Calculated properties

reaction Rh(cod)(Cp)* → Rh(cod)* + (Cp)* on Rh(111) precovered with 5.1 H per nm², 1.57 nm² cell, cod: 1,5-cyclooctadiene
functional: harmonic transition-state theory on r2SCAN+rVV10//rev-vdW-DF2
remark: the same calculation in rev-vdW-DF2 missed its lab check on clean surfaces' barriers; the path may rise further; only an estimate, as no saddle converged; the slab's lower magnetic state isn't used; may be too fast, as any rise to the separated fragments isn't counted
log10 of the forward rate coefficient in s⁻¹ at 200 °C: 7.0
log10 of the forward rate coefficient in s⁻¹ at 300 °C: 7.9
log10 of the forward rate coefficient in s⁻¹ at 400 °C: 8.6

dissociation of adsorbed NH2N into adsorbed NH2 and N on Mo(321)
functional: harmonic transition-state theory on RPBE//rev-vdW-DF2
log10 of the forward rate coefficient in s⁻¹ at 200 °C: 7.4
log10 of the forward rate coefficient in s⁻¹ at 300 °C: 8.5
log10 of the forward rate coefficient in s⁻¹ at 400 °C: 9.3
log10 k_b (s⁻¹ per site, unit coverages) at 300 °C: -13.7

reaction Ru(Cp)* + O* → Ru* + cyclo[CH(O)CHCHCHCH]* on Ru(10-15)
functional: harmonic transition-state theory on optB88-vdW//rev-vdW-DF2
remark: the same calculation in rev-vdW-DF2 missed its lab check on barriers; the saddle is only one stage's, and another may be higher; the barrier may be far too high, as the path may not begin at the reactant's lowest pose; DFT didn't follow the whole path
log10(k_f/s⁻¹) at 200 °C, per site at unit coverages: -12.0
log10(k_f/s⁻¹) at 300 °C, per site at unit coverages: -7.6
log10(k_f/s⁻¹) at 400 °C, per site at unit coverages: -4.6
log10 k_b (s⁻¹ per site, unit coverages) at 300 °C: 8.0

the reaction (EtCp)* + O* → cyclo[C(CHCH3)CHCHCHCH]* + OH* on Ir(211)
functional: harmonic transition-state theory on optB88-vdW//rev-vdW-DF2
remark: the same calculation in rev-vdW-DF2 missed its lab check on barriers
log10(k_f/s⁻¹) at 200 °C, per site at unit coverages: -3.1
log10(k_f/s⁻¹) at 300 °C, per site at unit coverages: -0.3
log10(k_f/s⁻¹) at 400 °C, per site at unit coverages: 1.6
log10 k_b (s⁻¹ per site, unit coverages) at 300 °C: -2.0

reaction Ru(acac)(CO)* → Ru(CO)* + acac* on Ru/Si-terminated CsCl-type RuSi(110), acac: acetylacetonate
functional: harmonic transition-state theory on rev-vdW-DF2
remark: this method missed its lab check on barriers
log10 of the forward rate coefficient in s⁻¹ at 200 °C: 1.6
log10 of the forward rate coefficient in s⁻¹ at 300 °C: 3.8
log10 of the forward rate coefficient in s⁻¹ at 400 °C: 5.3
log10 k_b (s⁻¹ per site, unit coverages) at 300 °C: 11.9

splitting of surface-bound SiClF into adsorbed SiCl and one fluorine adatom on the silicon-terminated (111) face of C54-structure TiSi2 precovered with 17.6 extra silicon atoms per square nanometer, surface cell area 1.36 nm²
functional: harmonic transition-state theory on r2SCAN+rVV10//rev-vdW-DF2
remark: the same calculation in rev-vdW-DF2 missed its lab check on clean surfaces' barriers; the surface itself rearranges; the layer rearranges into a lower form than its reference; the layer has a lower arrangement that the search missed; the search may have missed a lower arrangement of the layer
log10 of the forward rate coefficient in s⁻¹ at 200 °C: 1.1
log10 of the forward rate coefficient in s⁻¹ at 300 °C: 3.2
log10 of the forward rate coefficient in s⁻¹ at 400 °C: 4.6